tetragonal CuZnS2 in P-4m2, point defect In_Zn, doped with 25% indium / PBE (remark: doubtful) / near-Fermi-level density of states (DOS, window half-width ≈ 0.4 eV): 0.543 states/eV per atom
Sn2Si6C7Ge in P3m1, neutral Si vacancy (site 1 of 6), 48-atom cell / PBEsol / near-Fermi-level density of states (DOS, window half-width ≈ 0.4 eV): 0.191 states/eV per atom
rhombohedral TiIn3O6 in R3 / revPBE (remark: doubtful) / near-Fermi-level density of states (DOS, window half-width ≈ 0.4 eV): 0.280 states/eV per atom / spin polarization ratio near the Fermi energy: 46.55 %
triclinic MoAl5 in P-1, point defect Cd_Al (next to 9 Al and 3 Mo), 1 out of 30 / r2SCAN+D3(BJ)-ATM / near-Fermi-level density of states (DOS, window half-width ≈ 0.4 eV): 0.204 states/eV per atom
hexagonal NbMoSe4 in P-6m2, point defect Nb_i^{0}, 24-atom simulation cell / GFN1-xTB (tight binding) (remark: doubtful: it relaxed to a cell whose proportions differ from the given one's by over 8%) / near-Fermi-level density of states (DOS, window half-width ≈ 0.4 eV): 0.584 states/eV per atom
orthorhombic Ag3Cu3In2 in Pmm2 / optB88-vdW / near-Fermi-level density of states (DOS, window half-width ≈ 0.4 eV): 0.314 states/eV per atom
rhombohedral GST124 (GeSb2Te4) in R-3m, point defect Mg_Sb, 1 out of 8 / PBEsol / near-Fermi-level density of states (DOS, window half-width ≈ 0.4 eV): 0.392 states/eV per atom
α′-CoFe, point defect V_Fe^{0}, 32-atom simulation cell / PW91 / near-Fermi-level density of states (DOS, window half-width ≈ 0.4 eV): 0.690 states/eV per atom / spin polarization ratio near the Fermi energy: -54.05 % / M_tot per cell: 68.08 μ_B / maximum local spin moment: 2.714 μ_B